We ran HSE06 on r2SCAN geometries on an O atom (bonded to 3 In; 3.36 Å from the defect) at an O vacancy holding one H (charge +1; as H on metal; the missing O was bonded to 1 In and 2 Ga; nearest metals Ga at 1.7 Å, In at 2.0 Å, Ga at 2.6 Å, Ga at 3.3 Å and In at 3.4 Å) in non-crystalline In-Ga oxide of metal composition In:Ga = 1:2 (remark: such values missed their lab check; a learned potential made the glass) and found that its ¹⁷O C_Q is 5.16 MHz. When hydrogen interstitial defect in a-In-Si-O, In/Si = 5/1 (Δμ = 0 relative to ½H₂, E_F = CBM, sample 5 with 155 atoms) is calculated with DFT (r2SCAN) (remark: a learned potential made the glass; not checked against measurements), the E_form (q = +1, most stable site) is -1.34 eV, the formation energy at the most stable site in charge state -1 (hydride only at charge -1) is 1.23 eV and the formation energy of the charge -1 defect at its most stable site as an OH group with two electrons trapped alongside is 0.10 eV. When the reaction O-H* + O-Mg(EtCp)* → (O)2Mg* + EtCpH (later ligand exchange; following O-H* + Mg(EtCp)2 → O-Mg(EtCp)* + EtCpH; the grafted Mg is bonded to one O and one OH of the surface) on a-SiO₂ (4.1 OH/nm²) (1.45 nm² supercell) is calculated with HSE06-D3(BJ)//r2SCAN+rVV10 (remark: one patch of a glass that a learned potential made), the position of the reacted slab's lowest empty electronic state relative to E_vac after release of any product gas is -3.03 eV. When a surface Ti atom (bonded to 5 O, and to S of the adsorbate; 0.8 Å below the adsorbate-free surface's top heavy atom) beside intact adsorbed MeSH on clean (101)-oriented anatase-type TiO₂ surface (adsorbate coverage of 0.86 per nm²) is calculated with HSE06 ΔSCF on r2SCAN+rVV10 geometries (remark: its lab check passed, but had no case like this; less sure for a transition metal in a compound), the XPS chemical shift of Ti 2p3/2 from the substrate component is -0.17 eV. We ran harmonic transition-state theory on r2SCAN+rVV10//rev-vdW-DF2 on the reaction Mo(NH2)(PF3)2* → Mo(PF3)2* + NH2* on Mo/N-terminated β-Mo2N(001) (remark: the same calculation in rev-vdW-DF2 missed its lab check on barriers) and found that its decadic logarithm of the forward rate coefficient in s⁻¹ at 200 °C is 4.2, its decadic logarithm of the forward rate coefficient in s⁻¹ at 300 °C is 5.9, its decadic logarithm of the forward rate coefficient in s⁻¹ at 400 °C is 7.1 and its log10 of the backward rate constant in site⁻¹ s⁻¹ at 300 °C and unit coverages is 7.6. We ran r2SCAN+rVV10 on the reaction O-H* + Cu(hfac)(vtms) → O-Cu(vtms)* + Hhfac (first ligand exchange; vtms = vinyltrimethylsilane) on hydroxylated α-Al₂O₃(0001) with 15.3 bridging OH per nm² (1.37 nm² supercell) and found that its theoretical E_gap (thin slab, incl. surface states, before reaction) is 4.96 eV and its theoretical energy gap of the reacted thin slab including surface states once any gaseous product has left is 3.70 eV. We ran DFT (r2SCAN) on an In atom (with a share of the trapped electrons; neighbours O at 2.14, 2.24, 2.25 and 2.50 Å; nearest metal Zn at 2.92 Å; 3.23 Å from the defect) at interstitial H (charge -1; as a hydroxyl; nearest metals Zn at 2.4 Å, Zn at 2.5 Å, Zn at 2.5 Å, Ga at 2.5 Å and Zn at 2.9 Å) in amorphous indium gallium zinc oxide with an atomic ratio of In:Ga:Zn = 1:1:2 (remark: a learned potential made the glass; it may ionize in a larger cell; metals trap two of the electrons, and in HSE06 such forms are almost never as stable as charge +1) and found that its defect-induced increase in the s-electron population of the atom's sphere is 0.21. When an O atom (bonded to 2 In, 1 Ga and 1 Zn; 2.71 Å from the defect) at interstitial H (charge -1; as a hydroxyl; nearest metals Zn at 2.3 Å, In at 2.4 Å, In at 2.5 Å, In at 3.0 Å and In at 3.2 Å) in amorphous indium gallium zinc oxide with an atomic ratio of In:Ga:Zn = 3:1:1 is calculated with DFT (r2SCAN) (remark: such values missed their lab check; a learned potential made the glass; it may ionize in a larger cell; metals trap two of the electrons, and in HSE06 such forms are almost never as stable as charge +1), the ¹⁷O C_Q is 1.67 MHz and the electric field gradient asymmetry parameter is 0.67. When the band of the in-plane vibration of H bonded to three Ru (mixed with the up-and-down vibration of H bonded to three Ru; the higher in wavenumber of 2 such; one mode per cell) at the reacting site after the step BH3 → BH2* + H* on bare Ru(0001) (1.0 nm² cell) is calculated with DFT (PBEsol) (remark: not checked against measurements; the product may have lower forms), the infrared band strength per cell for out-of-plane polarisation is 0.2 km/mol. When tetragonal (P42/nmc) Hf0.5Zr0.5O2 with S on 1.56% of the anion sites (stress-free, one quasi-random Hf16Zr16O63S cell) is calculated with r2SCAN+rVV10 (remark: not checked against measurements), the pseudocubic short-axis length is 5.093 Å, the intermediate edge length of the pseudocubic cell is 5.095 Å and the length of the longest pseudocubic cell edge is 5.241 Å. We ran hybrid DFT (HSE06) on Ga on As's site near the interface of Al2O3 on cation-terminated In0.5Ga0.5As(001) (4.7 Å into the In0.5Ga0.5As from interface 2, the lower cation-terminated (001) face of In0.5Ga0.5As against Al2O3, at a site bonded to 2 Ga + 2 In) (remark: one site in one model; one charge is only metastable; not converged with the cell's size; this method missed its lab check; includes rebonding) and found that its defect transition level above the valence band of In₀.₅Ga₀.₅As for charge +2 → +1, without lattice relaxation after the transition is 0.21 eV, its E_relax after vertical transition (+2 → +1) is 0.45 eV and its mass-weighted distortion ΔQ (+2/+1) is 5.3 amu^½ Å. When an In atom (neighbours O at 2.04, 2.09, 2.11, 2.21 and 2.38 Å; nearest metal Zn at 3.13 Å; 2.57 Å from the defect) at interstitial H (charge +1; as a hydroxyl; nearest metals In at 2.6 Å, In at 2.7 Å, In at 2.7 Å, In at 3.0 Å and In at 3.1 Å) in amorphous indium gallium zinc oxide with an atomic ratio of In:Ga:Zn = 4:1:1 is calculated with LAK ΔSCF on r2SCAN geometries (remark: not checked against measurements; a learned potential made the glass; without the cell's charged background, about 0.2 eV higher per unit of positive charge), the In 3d core-level shift (CLS) from the mean In binding energy in the pristine film is 0.36 eV. When the elementary step *SiH₂I₂ → *SiH₂I + *I on Si-terminated C54-TiSi₂(111) in the presence of 10.3 preadsorbed CH₃ per nm² (surface cell area 1.36 nm²) is calculated with harmonic transition-state theory on RPBE//rev-vdW-DF2 (remark: the surface itself rearranges; the layer rearranges into a lower form than its reference; the layer has a lower arrangement that the search missed; counts from the reactant's rearranged layer; may include a further rebuilding of the surface; the barrier may be too low, as DFT didn't follow the whole path; the reactant is unbound in this method, so this means little), the decadic logarithm of the forward rate coefficient in s⁻¹ at 200 °C is -6.5, the decadic logarithm of the forward rate coefficient in s⁻¹ at 300 °C is -2.9 and the decadic logarithm of the forward rate coefficient in s⁻¹ at 400 °C is -0.4. We ran optB88-vdW on tungsten(IV) sulfide in P6₃/mmc, #194 (2H, relaxed (pure) shear in the (10-10)[-12-10] system) (remark: not checked against measurements; in r2SCAN+rVV10 an instability sets in before the peak) and found that its shear strain (engineering) at peak stress is 21 %. When a cluster of 3 Sb atoms on pristine, unpassivated wurtzite ZnO(10-10) (lowest-energy flat-lying configuration) is calculated with r2SCAN+rVV10, the minimum Sb-Sb interatomic distance in the cluster is 2.81 Å, the shortest adsorbate–O(surface) distance is 2.07 Å, the total Bader charge of the cluster is 0.72 e, the sum of the Hirshfeld spin moments of the cluster atoms is 0.6 Bohr magnetons and the E_adh (vs. isolated cluster at its as-adsorbed geometry, positive if bound) is 3.37 eV. When substitutional Zr at the Co site 1.9 Å below the Co/Si-terminated CoSi₂(110) surface (Zr displaced from the lattice site after relaxation) is calculated with r2SCAN+rVV10 on rescaled rev-vdW-DF2 geometries (remark: the same calculation in rev-vdW-DF2 missed its lab check on pure metals; a host atom moved far off its site), the Zr-on-Co substitutional formation energy E_form with chemical potentials from the elemental solids (Co ferromagnetic) is 0.77 eV and the segregation energy ΔE_seg referenced to a like site 3.8 Å beneath the surface (negative values favour this site) is -1.27 eV.